Within HSE, Ca-site Zr in La5Ca in P4/mmm, #123 (substitution level 1/4) is found to have a substitution energy E_sub of 1.09 eV.
Se-site Sb (site 1 of 2) in Zn5MgSe4Te2 in P31m, #157 (substitution level 1/12) was studied in HSE, where its theoretical widest band gap in the vicinity of the Fermi level equals 2.084 eV and its theoretical highest occupied to lowest unoccupied eigenvalue gap equals 0.000 eV.
a FePTe(001) slab in P2_1/c, #14 (t_film = 5.5 Å) was studied in HISS, where its work function φ equals 4.70 eV.
a RuPS(100) slab in P2_1/c, #14 (t_film = 10.7 Å) was studied in DFT-LDA (remark: doubtful: it includes the strain energy of another functional's geometry), where its surface formation energy equals 1.50 J/m2.
Mg-site Cd (next to 6 Ga and 6 Mg) in GaMg2 in P-62m, #189 (substitution level 1/24) was studied in GGA-PBEsol, where its DOS near E_F (about ±0.4 eV) equals 0.411 states/eV per atom.
NiCu3Ru2W2 in Fmmm, #69 was studied in HSE, where its formation energy equals 0.28 eV per atom.
Ag substituting for Hg in HgZn2S3 in P21 (1 in 4) was studied in BEEF-vdW, where its theoretical widest band gap in the vicinity of the Fermi level equals 1.015 eV and its theoretical highest occupied to lowest unoccupied eigenvalue gap equals 0.000 eV.
Neutral interstitial C in Al3Cu2NiZrSc2 in Amm2, #38 (36-atom host supercell) was studied in GGA-PBEsol, where its DOS near E_F (about ±0.4 eV) equals 0.603 states/eV per atom.
Within MACE-MPA-0 (machine-learned potential), the neutral Pt vacancy (site 3 of 4) in Cu2Pt9Ti in P4/mmm, #123 (48-atom cell, chemical potentials of the pure elements) is found to have an energy of formation of 1.52 eV.
Within HSE, a Pb2HgBr4(001) slab in C2/m, #12 (t_film = 21.7 Å) is found to have a theoretical direct gap E_g,dir of 2.566 eV.
Within HSE, an Al5Pd2Ba(010) slab in Immm, #71 (t_film = 11.0 Å) is found to have a DOS near E_F (about ±0.2 eV) of 0.338 states/eV per atom.
V6MoMn in P4/mmm was studied in rMS-RPBEl, where its DOS near E_F (about ±0.4 eV) equals 1.232 states/eV per atom.
The (110) surface of Ca5Ag4Zn in P4/mmm (5.2 Å film) was studied in r²SCAN, where its surface formation energy equals 0.65 J/m2.
Within DFT-LDA, Fe substituting for Mo (next to 4 Mo and 4 W) in WMo3 in Fm-3m (4.17% Fe) (remark: doubtful: the moment doesn't fit the electron count, so bands are partly filled on this k-mesh) is found to have a total magnetization of the cell of 2.818 μ_B and a max. atomic spin moment m_s of 2.121 μ_B.
In-site Mg (site 3 of 4) in AlIn2P3 in P3m1, #156 (substitution level 1/16) was studied in r²SCAN (remark: doubtful: the moment doesn't fit the electron count, so bands are partly filled on this k-mesh), where its total magnetization of the cell equals 0.556 μ_B and its max. atomic spin moment m_s equals 0.062 μ_B.
Within PET-OMAD-S (machine-learned potential), a NiAs-type SnIr(110) slab (t_film = 10.4 Å) is found to have a surface formation energy of 1.26 J/m2.
Al substituting for Ga in Zr5Co2Ga in I4/mcm (1 in 4) was studied in DFT-LDA (remark: doubtful: it includes the strain energy of another functional's geometry), where its substitution energy E_sub equals 0.58 eV.
a Sr4SbBr5(010) slab in C2/m, #12 (t_film = 9.2 Å) was studied in GGA-PBEsol, where its E_vac − E_CBM equals 2.78 eV.
Cs-site Ba (8-fold site) in MnCs3H5 in I4/mcm, #140 (substitution level 1/12) was studied in B3PW91, where its theoretical widest band gap in the vicinity of the Fermi level equals 2.579 eV, its total magnetization of the cell equals 19 μ_B and its max. atomic spin moment m_s equals 4.369 μ_B.
Pb2CN2BrCl in Cm was studied in HSE, where its mean atomic volume equals 23.1 Å³/atom.
Within r²SCAN, WTi in R3, #146 (remark: doubtful: the average over energy may be far from the value at the Fermi level itself, and can even change the other way) is found to have a DOS near E_F (about ±0.4 eV) of 0.944 states/eV per atom.
Within HSE, Cu-site Sn (site 2 of 2) in enargite-type Cu3SbS4 (substitution level 1/12) is found to have a DOS near E_F (about ±0.4 eV) of 0.109 states/eV per atom.
In6Au5CuCo3 in Cm, #8 (near configuration) was studied in HSE (remark: doubtful), where its total magnetization of the cell equals 11.95 μ_B.
Within r²SCAN, a GaCuPdIr(110) slab in F-43m, #216 (t_film = 8.4 Å) is found to have a DOS near E_F (about ±0.2 eV) of 0.525 states/eV per atom.